Within HSE06 on r2SCAN geometries, an In atom (bonded to 6 O at 2.06 to 2.39 Å) in InGaZnO4 in the amorphous phase (defect-free quenched configuration #3) (remark: such values missed their lab check, which had only other elements; a learned potential made the glass) is found to have a quadrupole coupling constant C_Q of ¹¹⁵In of -272 MHz.
An In atom (bonded to 5 O; 3.14 Å from the defect) at an O vacancy (charge 0; the missing O was bonded to 2 In and 1 Ga; nearest metals Ga at 1.6 Å, In at 1.8 Å, In at 1.9 Å, In at 3.1 Å and Ga at 3.3 Å) in amorphous In-Ga-Zn oxide (In:Ga:Zn = 4:2:3) was studied in r2SCAN (remark: such values missed their lab check, which had only other elements; a learned potential made the glass), where its quadrupole coupling constant C_Q of ¹¹⁵In equals 205 MHz and its EFG asymmetry parameter η equals 0.33.
An In atom (bonded to 5 O; 2.83 Å from the defect) at interstitial H (charge +1; as a hydroxyl; nearest metals Zn at 2.3 Å, In at 2.6 Å, In at 2.7 Å, In at 2.8 Å and In at 2.9 Å) in amorphous indium gallium zinc oxide with an atomic ratio of In:Ga:Zn = 5:1:3 was studied in LAK on r2SCAN geometries (remark: such values missed their lab check, which had only other elements; a learned potential made the glass), where its quadrupole coupling constant C_Q of ¹¹⁵In equals -197 MHz.
Within r2SCAN, an In atom (bonded to 5 O; 3.88 Å from the defect) at an O vacancy holding two H (charge +2; as one H on metal and a hydroxyl; the missing O was bonded to 1 In, 1 Ga and 2 Zn; nearest metals In at 1.8 Å, Zn at 2.0 Å, Zn at 2.2 Å, Ga at 2.4 Å and Zn at 3.6 Å) in amorphous In-Ga-Zn oxide (In:Ga:Zn = 2:1:1) (remark: such values missed their lab check, which had only other elements; a learned potential made the glass) is found to have a quadrupole coupling constant C_Q of ¹¹⁵In of -239 MHz and an EFG asymmetry parameter η of 0.70.
An In atom (bonded to 6 O; 3.93 Å from the defect) at an O vacancy holding one H (charge +1; as H on metal; the missing O was bonded to 3 In and 1 Zn; nearest metals Zn at 2.0 Å, In at 2.2 Å, In at 2.2 Å, In at 2.7 Å and Zn at 3.3 Å) in amorphous oxide of In and Zn in the atomic ratio 1:1 was studied in r2SCAN (remark: such values missed their lab check, which had only other elements; a learned potential made the glass), where its quadrupole coupling constant C_Q of ¹¹⁵In equals -174 MHz and its EFG asymmetry parameter η equals 0.20.
Within HSE06 on r2SCAN geometries, an In atom (bonded to 5 O; 3.19 Å from the defect) at an O vacancy (charge +2; the missing O was bonded to 4 In; nearest metals In at 2.3 Å, In at 2.3 Å, In at 2.5 Å, In at 3.0 Å and In at 3.2 Å) in amorphous oxide of In and Ga in the atomic ratio 3:1 (remark: such values missed their lab check, which had only other elements; a learned potential made the glass; includes a lasting rearrangement of the glass; the sign means little, as η is near 1) is found to have a quadrupole coupling constant C_Q of ¹¹⁵In of 210 MHz.
Within r2SCAN with semicore states, an In atom (bonded to 6 O at 2.10 to 2.40 Å) in In2O3 in the amorphous phase (defect-free quenched configuration #3) (remark: such values missed their lab check, which had only other elements; a learned potential made the glass) is found to have a quadrupole coupling constant C_Q of ¹¹⁵In of -224 MHz.
Within r2SCAN, an In atom (bonded to 4 O and 1 H; to 5 O without the defect; 1.96 Å from the defect) at an O vacancy holding one H (charge +1; as H on metal; the missing O was bonded to 3 In; nearest metals In at 2.0 Å, In at 2.1 Å, In at 2.5 Å, Ga at 3.2 Å and In at 3.5 Å) in amorphous oxide of In and Ga in the atomic ratio 1:1 (remark: such values missed their lab check, which had only other elements; a learned potential made the glass; the sign means little, as η is near 1) is found to have a quadrupole coupling constant C_Q of ¹¹⁵In of 258 MHz and an EFG asymmetry parameter η of 0.91.
Within r2SCAN, an In atom (bonded to 5 O; 3.14 Å from the defect) at interstitial H (charge -1; as H on metal; nearest metals In at 1.8 Å, In at 2.0 Å, Ga at 2.8 Å, In at 3.1 Å and Zn at 3.2 Å) in amorphous indium gallium zinc oxide with an atomic ratio of In:Ga:Zn = 2:2:1 (remark: such values missed their lab check, which had only other elements; a learned potential made the glass; usually not the lowest form at this charge) is found to have a quadrupole coupling constant C_Q of ¹¹⁵In of 319 MHz and an EFG asymmetry parameter η of 0.55.
An In atom (bonded to 6 O; 2.60 Å from the defect) at interstitial H (charge -1; as a hydroxyl; nearest metals Zn at 2.2 Å, Zn at 2.4 Å, Zn at 2.4 Å, In at 2.6 Å and Zn at 2.7 Å) in amorphous oxide of In and Zn in the atomic ratio 1:3 was studied in HSE06 on r2SCAN geometries (remark: such values missed their lab check, which had only other elements; a learned potential made the glass; it may ionize in a larger cell; metals trap two of the electrons, and in HSE06 such forms are almost never as stable as charge +1; includes a lasting rearrangement of the glass; the sign means little, as η is near 1), where its quadrupole coupling constant C_Q of ¹¹⁵In equals 223 MHz.
An In atom (bonded to 6 O; 2.67 Å from the defect) at interstitial H (charge +1; as a hydroxyl; nearest metals In at 2.6 Å, In at 2.7 Å, In at 2.7 Å, Ga at 2.9 Å and In at 3.0 Å) in amorphous indium gallium zinc oxide with an atomic ratio of In:Ga:Zn = 10:1:1 was studied in r2SCAN (remark: such values missed their lab check, which had only other elements; a learned potential made the glass), where its quadrupole coupling constant C_Q of ¹¹⁵In equals 251 MHz and its EFG asymmetry parameter η equals 0.73.
Within r2SCAN, an In atom (bonded to 5 O; 3.54 Å from the defect) at an O vacancy (charge 0; the missing O was bonded to 2 In, 1 Ga and 1 Zn; nearest metals Zn at 1.5 Å, In at 1.9 Å, Ga at 2.5 Å, In at 2.6 Å and Zn at 3.1 Å) in amorphous indium gallium zinc oxide with an atomic ratio of In:Ga:Zn = 2:1:2 (remark: such values missed their lab check, which had only other elements; a learned potential made the glass) is found to have a quadrupole coupling constant C_Q of ¹¹⁵In of 257 MHz and an EFG asymmetry parameter η of 0.58.
An In atom (neighbours O at 2.10, 2.12, 2.13, 2.15, 2.33 and 2.51 Å; nearest metal Ga at 3.09 Å; 3.2 Å from the defect) at interstitial H (charge +1; as a hydroxyl; nearest metals Ga at 2.4 Å, In at 2.6 Å, In at 2.6 Å, In at 2.9 Å and Ga at 3.2 Å) in amorphous indium gallium zinc oxide with an atomic ratio of In:Ga:Zn = 4:1:1 was studied in HSE06 on r2SCAN geometries (remark: such values missed their lab check, which had only other elements; a learned potential made the glass), where its quadrupole coupling constant C_Q of ¹¹⁵In equals -149 MHz and its EFG asymmetry parameter η equals 0.86.
Within r2SCAN, an In atom (bonded to 6 O; 3.17 Å from the defect) at interstitial H (charge -1; as a hydroxyl; nearest metals Zn at 2.6 Å, In at 2.7 Å, In at 2.8 Å, Zn at 2.9 Å and In at 3.1 Å) in amorphous oxide of In and Zn in the atomic ratio 2:1 (remark: such values missed their lab check, which had only other elements; a learned potential made the glass; it may ionize in a larger cell; metals trap two of the electrons, and in HSE06 such forms are almost never as stable as charge +1) is found to have a quadrupole coupling constant C_Q of ¹¹⁵In of 201 MHz and an EFG asymmetry parameter η of 0.70.
Within LAK on r2SCAN geometries, an In atom (bonded to 5 O; 3.83 Å from the defect) at an O vacancy holding one H (charge +1; as H on metal; the missing O was bonded to 1 In and 3 Zn; nearest metals In at 2.0 Å, Zn at 2.1 Å, Zn at 2.2 Å, Zn at 2.7 Å and Zn at 3.2 Å) in amorphous indium gallium zinc oxide with an atomic ratio of In:Ga:Zn = 3:1:1 (remark: such values missed their lab check, which had only other elements; a learned potential made the glass) is found to have a quadrupole coupling constant C_Q of ¹¹⁵In of 207 MHz.
An In atom (bonded to 5 O; 3.45 Å from the defect) at interstitial H (charge +1; as a hydroxyl; nearest metals Zn at 2.4 Å, Zn at 2.4 Å, Zn at 2.5 Å, Zn at 2.7 Å and Zn at 2.8 Å) in amorphous In-Ga-Zn oxide (In:Ga:Zn = 1:1:4) was studied in r2SCAN (remark: such values missed their lab check, which had only other elements; a learned potential made the glass; the sign means little, as η is near 1), where its quadrupole coupling constant C_Q of ¹¹⁵In equals -169 MHz and its EFG asymmetry parameter η equals 0.91.
Within HSE06 on r2SCAN geometries, an In atom (bonded to 5 O and 1 H; to 5 O without the defect; 1.79 Å from the defect) at an O vacancy holding two H (charge 0; as two H on metals; the missing O was bonded to 2 In, 1 Ga and 1 Zn; nearest metals In at 1.6 Å, Ga at 1.8 Å, Zn at 2.7 Å, In at 3.3 Å and Ga at 3.8 Å) in amorphous In-Ga-Zn oxide (In:Ga:Zn = 1:3:2) (remark: such values missed their lab check, which had only other elements; a learned potential made the glass; the structure isn't a minimum in HSE06; includes a lasting rearrangement of the glass) is found to have a quadrupole coupling constant C_Q of ¹¹⁵In of 213 MHz.
An In atom (bonded to 5 O; 3.90 Å from the defect) at an O vacancy (charge +2; the missing O was bonded to 1 In and 2 Ga; nearest metals In at 1.9 Å, Ga at 2.0 Å, Ga at 2.1 Å, In at 3.3 Å and In at 3.4 Å) in amorphous oxide of In and Ga in the atomic ratio 1:2 was studied in LAK on r2SCAN geometries (remark: such values missed their lab check, which had only other elements; a learned potential made the glass; includes a lasting rearrangement of the glass), where its quadrupole coupling constant C_Q of ¹¹⁵In equals 260 MHz.
Within LAK on r2SCAN geometries, an In atom (bonded to 5 O at 2.05 to 2.33 Å) in amorphous In-Ga-Zn oxide (In:Ga:Zn = 3:1:2) (defect-free, quenched sample 5) (remark: such values missed their lab check, which had only other elements; a learned potential made the glass) is found to have a quadrupole coupling constant C_Q of ¹¹⁵In of 267 MHz.
Within HSE06 on r2SCAN geometries, an In atom (bonded to 6 O at 2.08 to 2.35 Å) (the higher in coupling of 2 such) in amorphous oxide of In and Ga in the atomic ratio 2:1 (defect-free quenched configuration #2) (remark: such values missed their lab check, which had only other elements; a learned potential made the glass) is found to have a quadrupole coupling constant C_Q of ¹¹⁵In of 206 MHz.
Within r2SCAN, an In atom (bonded to 5 O; to 6 O without the defect; 2.43 Å from the defect) at an O vacancy (charge +2; the missing O was bonded to 1 In and 3 Zn; nearest metals Zn at 2.2 Å, In at 2.4 Å, Zn at 2.8 Å, Ga at 3.0 Å and Zn at 3.0 Å) in amorphous indium gallium zinc oxide with an atomic ratio of In:Ga:Zn = 1:3:6 (remark: such values missed their lab check, which had only other elements; a learned potential made the glass) is found to have a quadrupole coupling constant C_Q of ¹¹⁵In of 147 MHz and an EFG asymmetry parameter η of 0.26.